Simulation summary

r2SCAN+rVV10 on rev-vdW-DF2 geometries run on clean Cu(100), ordered monolayer of the carboxylic acid C3H6O2 (R-COOH → RCOO* + ½ H2, R = ethyl), 4.51 molecules/nm², 2 per cell (remark: this kind of calculation missed its lab check; such changes were mostly too negative) finished: Φ_coated − Φ_uncoated = -0.88 eV
r2SCAN+rVV10 on rev-vdW-DF2 geometries run on bare wurtzite ZnO(10-10), ordered monolayer of the phosphonic acid C4H11O3P (R-PO(OH)2 → RPO3H* + H*, R = butyl, H* on a surface anion), 3.98 molecules per nm², 2 per cell (remark: this kind of calculation missed its lab check; such changes were mostly too negative; a proton has passed between the heads, so the equation gives their average form) finished: coating-induced vacuum level shift without band bending = -0.19 eV
rev-vdW-DF2 run on clean W(110), ordered monolayer of the phosphonic acid C12H24F3O3P (R-PO(OH)2 → RPO3H* + ½ H2, R = 12,12,12-trifluorododecyl), 4.72 molecules/nm², 1 per cell (remark: this kind of calculation missed its lab check; such changes were mostly too negative) finished: Φ_coated − Φ_uncoated = -1.66 eV
r2SCAN+rVV10 on rev-vdW-DF2 geometries run on OH/NH-terminated β-Si3N4(0001) (6.0 and 6.0 nm⁻², respectively), ordered monolayer of the silanetriol C2H8O3Si (O-H* + R-Si(OH)3 → O-Si(OH)2R* + H2O, R = ethyl), 2 molecules/nm², 1 per cell (remark: this kind of calculation missed its lab check; such changes were mostly too negative; the silanes aren't cross-linked) finished: coating-induced vacuum level shift without band bending = -0.81 eV
r2SCAN+rVV10 on rev-vdW-DF2 geometries run on TiO2(101) (anatase, clean surface), ordered monolayer of the carboxylic acid C13H10O2 (R-COOH → RCOO* + H*, R = biphenyl-4-yl, H* on a surface anion), 2.58 molecules/nm², 1 per cell (remark: this kind of calculation missed its lab check; such changes were mostly too negative) finished: coating-induced vacuum level shift without band bending = -1.33 eV
r2SCAN+rVV10 on rev-vdW-DF2 geometries run on bare Au(111), ordered monolayer of the phosphonic acid C8H19O3P (R-PO(OH)2 → RPO3H* + ½ H2, R = octyl), 3.92 molecules per nm², 2 per cell (remark: this kind of calculation missed its lab check; such changes were mostly too negative; without the herringbone reconstruction) finished: Φ_coated − Φ_uncoated = -0.53 eV
BEEF-vdW on rev-vdW-DF2 geometries run on WO3(001) (monoclinic, clean surface), ordered monolayer of the thiol C6H5F9S (R-SH → RS* + H*, R = 1H,1H,2H,2H-perfluorohexyl, H* on a surface anion), 3.69 molecules/nm², 2 per cell (remark: this kind of calculation missed its lab check; such changes were mostly too negative; protons moved, so the layer isn't quite the equation's product) finished: coating-induced vacuum level shift without band bending = -0.53 eV
rev-vdW-DF2 run on HfO2(-111) (monoclinic, clean surface), ordered monolayer of the phosphonic acid C4H11O3P (R-PO(OH)2 → RPO3H* + H*, R = butyl, H* on a surface anion), 2.29 molecules/nm², 1 per cell (remark: this kind of calculation missed its lab check; such changes were mostly too negative; protons moved, so the layer isn't quite the equation's product) finished: coating-induced vacuum level shift without band bending = -1.37 eV